Computed values

C (Fd-3m), Ti on C's site, charge -1, spin 1/2, about D2d symmetry, nucleus: C with 4 C at 1.54 to 1.56 Å, 2.95 Å from the atom with the most spin, mean of 8 alike / PBEsol on HSE06 geometries / ¹³C isotropic hyperfine parameter a_iso 5.84 MHz / b(¹³C) (where A∥ = a + 2b) 0.54 MHz / N↑ − N↓ in the atom's Voronoi cell 0.005 electrons
GaAl7N8 (Cm), interstitial Zn, an ordered alloy / r2SCAN with HSE06 band edges (remark: a charge may not be stable; a lower state may be missing; the host's gap may be too narrow) / (0/2−) charge transition level above the VBM 5.16 eV / (0/2−) charge transition level below the CBM 0.07 eV
reaction IrO(cod)* → IrO* + cod* on Ir(211), cod: 1,5-cyclooctadiene / harmonic transition-state theory on optB88-vdW//rev-vdW-DF2 (remark: the same calculation in rev-vdW-DF2 missed its lab check on barriers) / log₁₀ of the forward rate constant kf (s⁻¹) at 200 °C 4.8 / log₁₀ of the forward rate constant kf (s⁻¹) at 300 °C 6.4 / log₁₀ of the forward rate constant kf (s⁻¹) at 400 °C 7.5 / log10 kb (s⁻¹ per site, unit coverages) at 300 °C -0.3
h-BN (#194), point defect O_N, at the measured lattice, charge +1, atom: N with 3 B at 1.41 to 1.47 Å, 2.5 Å from the defect / HSE06 ΔSCF on r2SCAN geometries (remark: such values missed their lab check) / binding-energy shift of the N 1s photoemission peak from its position in the defect-free material 1.40 eV
a shorted capacitor of polar (Pca21) Hf0.5Zr0.5O2 (001) between W(110) electrodes, 8 cation planes thick, ordered alloy, bcc W strained to fit the film, abrupt single-domain model, polarization counted from cubic fluorite, with 1/2 H added for each outermost cation at its top interface, polarized toward the top interface / TASK on r2SCAN+rVV10 geometries (remark: not checked against measurements) / electron barrier shift ΔΦe at the upper interface (nonstoichiometric minus stoichiometric) -0.16 eV
aqueous [Co(HO2)(OH)(H2O)4], octahedral, quartet, ligand bound by 1 O, protonated at O; ligand, in any protonation state: peroxide / ωB97M-V/SMD//B3LYP-D4 with no outer waters / intrinsic atomic orbital partial charge on cobalt 1.37 e / IAO charge on the HO2 ligand -0.88 e / average H2O ligand charge (IAO) 0.06 e / sum of IAO atomic charges over the OH ligand -0.74 e / IAO charge on the most positive H 0.430 e / net spin population (α − β) on Co 2.75
MoO2(ads) → MoO(ads) + O(ads) on the Mo(111) surface / r2SCAN+rVV10//rev-vdW-DF2 (remark: the same calculation in rev-vdW-DF2 missed its lab check) / reaction barrier measured from the adsorbed reactant 1.25 eV
diamond cubic Si (#227), Ge_Si–C_i center, q = 0 / r2SCAN (remark: such values missed their lab check; one k-point can split like atoms by about 0.3 eV; the frozen core may make Si's shifts 10 to 20% too large) / Si 2p binding energy shift relative to defect-free bulk in the initial-state approximation (single atom 4.0 Å from the defect centre) 0.20 eV / initial-state Si 2p BE shift vs. the perfect crystal (avg. of 2 atoms, 4.5 Å from defect center) -0.10 eV / initial-state Si 2p BE shift vs. the perfect crystal (avg. of 2 atoms, 4.8 Å from defect center) -0.21 eV / Si 2p binding energy shift relative to defect-free bulk in the initial-state approximation (single atom 5.5 Å from the defect centre) 0.17 eV
the aqueous reaction HCl + Ga(OH)2(OGaF2(H2O))(H2O) → GaF2Cl(H2O) + Ga(OH)3(H2O), undissociated molecules at 1 mol/L in pure water, no explicit solvent / LC-ωPBE-D3(BJ)/SMD//B3LYP-D4 (remark: checked against only a few measurements) / Gibbs free energy of reaction at 25 °C -18.0 kJ mol⁻¹
the gas-phase dissociation SiH3(NCO) → SiH2(NCO) + H / CCSD(T)//ωB97X-D3(BJ) (remark: not checked against measurements) / bond dissociation energy at 0 K 3.93 eV
freestanding ZrO2 membrane with (001) faces and 3 cation layers, derived from the polar oIII polymorph (Pca2_1), c as the polar axis, 1×2 slab, 1 O²⁻ removed from the negative side and placed on the positive side in each 53 Å² cell / HSE06 on r2SCAN+rVV10 geometries (remark: this method missed its lab check; it may have no barrier to the lower form; only metastable; the k-mesh can miss a band edge) / bulk-referenced ionization potential of the positively polarized surface 9.14 eV / E_vac − E_VBM(bulk) at the negative polar surface 8.38 eV
slab model of the monoclinic HfO2 (-111) surface (P21/c, free-standing, 5 cation layers), HCl uptake: 1 per 44 Å² per face / r2SCAN+rVV10 (remark: not checked against measurements; sensitive to the arrangement of H) / magnitude of the vacuum potential step across the slab 0.00 eV / change in ionization potential relative to the bare film (from the bulk VBM, averaged over both surfaces) 0.11 eV
amorphous TiO2 film surface with an areal OH density of 4.1/nm², reaction O-H* + Ru(EtCp)2 → O-Ru(EtCp)* + EtCpH (Ru(EtCp)2 = bis(ethylcyclopentadienyl)ruthenium) at a full inhibitor layer of acetylacetone (enol) (bound by Hacac + OH* → C5H7O2* + H2O; 2.0 per nm²), A = 1.46 nm², P = 10 Pa / transition-state theory on rev-vdW-DF2//r2SCAN+rVV10 (remark: not checked against measurements; from a constrained structure, not a true saddle; one patch of a glass that a learned potential made; with estimated vibrations) / Arrhenius activation energy of the reaction from the adsorbed state at 250 °C 2.90 eV / log10 of the surface reaction rate constant relative to the adsorbed state, k in s⁻¹, T = 250 °C -15.2 / log10 of the reverse rate constant in s⁻¹ at 250 °C 3.6 / log10 of the probability of reaction per gas-surface collision at 250 °C -25.3
clean copper (111) versus OH-terminated amorphous SiO2 (4.1 OH/nm²), initial uptake of tetraisopropoxohafnium after the inhibitor acetylacetone (enol) (100 Pa; a layer with a one-molecule gap in each cell wherever it stays), precursor pressure of 10 Pa / transition-state theory on rev-vdW-DF2//r2SCAN+rVV10 (no better than guessing on published processes) (remark: this method missed its lab check on sticking probabilities; first steps on ideal surfaces, not a film's selectivity; one patch of a glass that a learned potential made; the limits are for a further step that takes 1 s or no time; the slab has a lower form; this approach missed its lab check on selectivity; uptake on Cu(111) may be too low) / lower bound on the base-10 logarithm of the uptake rate on Cu(111) relative to SiO2 at 150 °C -2.8 / lower bound on the base-10 logarithm of the uptake rate on Cu(111) relative to SiO2 at 250 °C -3.8 / lower bound on the base-10 logarithm of the uptake rate on Cu(111) relative to SiO2 at 350 °C -4.3 / upper limit of log10 of the uptake rate on Cu(111) over that on SiO2 at 150 °C 0.0 / upper limit of log10 of the uptake rate on Cu(111) over that on SiO2 at 250 °C -0.7 / upper limit of log10 of the uptake rate on Cu(111) over that on SiO2 at 350 °C -1.6
ZnMe2 adsorbed on bare Ge(100), with buckled dimers (p(2×2)), associative (non-dissociative) adsorption at 0.78 nm⁻² / r2SCAN+rVV10 (remark: at best metastable, as a reacted form is lower in r2SCAN+rVV10) / Q_Bader(adsorbate), net 0.00 e / ΔE_vac on adsorption -0.23 eV
low-density amorphous InGaZnO4 (5.24 g/cm³), Zn atom (neighbours O at 1.97, 1.97 and 2.02 Å; H at 1.64 Å; nearest metal Zn at 3.10 Å; 1.64 Å from the defect) at interstitial H (charge -1; as H on metal; nearest metals Zn at 1.6 Å, In at 2.0 Å, Ga at 2.9 Å, Ga at 3.1 Å and In at 3.3 Å) / LAK ΔSCF on r2SCAN geometries (remark: not checked against measurements; a learned potential made the glass; usually not the lowest form at this charge; without the cell's charged background, about 0.2 eV higher per unit of positive charge) / Zn 2p XPS binding energy shift vs. the mean over Zn atoms in the defect-free film -0.28 eV